formula & symmetry & method & volume [Å³ per atom] \\
\hline
IrMg2Si2 & P4/mbm, #127 & r²SCAN & 16 \\
Ca7Pd4Sn13 & P4/m, #83 & r²SCAN & 25 \\
AlFeHfRu & F-43m, #216 & r²SCAN & 15 \\
Cu5Y2Zn5 & Pmmm, #47 & r²SCAN & 15 \\
ScMgTl2 & P4/mmm & r²SCAN & 23 \\
LiRb2Se4U & P2/m, #10 & r²SCAN+rVV10 & 29 \\
Cs3I6U & P42/m, #84 & r²SCAN+U & 50 \\
C16H6O10Ti2 & I4122, #98 & r²SCAN+rVV10 & 20 \\
Cu2GeNiO4 & Fmm2, #42 & r²SCAN+U & 12 \\
Ca3AgAl3Ge2 & P-62m & r²SCAN & 21 \\
AgAl2Ga & R-3m, #166 & r²SCAN & 17 \\
K2PrS4Sm & P2/m, #10 & r²SCAN+rVV10 & 27 \\
FeN3Np2 & Immm, #71 & r²SCAN & 13 \\
C13H8BrNO3S & P-1, #2 & r²SCAN+rVV10 & 11 \\
LaAs3O9 & Cmcm & r²SCAN & 11 \\
CuPuS4Zr & Imma, #74 & r²SCAN & 22 \\
Pd2ScZn9 & R-3m, #166 & r²SCAN & 15 \\
AgCa2In5 & Cmcm, #63 & r²SCAN & 27 \\
Al3Mg7 & C2/m, #12 & r²SCAN & 20 \\
CdCl9Cs3Mn2 & P-3m1, #164 & r²SCAN+U+rVV10 & 27 \\
NbO4Rh & P2/c, #13 & r²SCAN & 11 \\
La4Y3Mg & P4/mmm & r²SCAN & 35 \\
Cl6Na2PbTl & R3, #146 & r²SCAN+rVV10 & 27 \\
Hf3NbZn8 & R3m, #160 & r²SCAN & 16 \\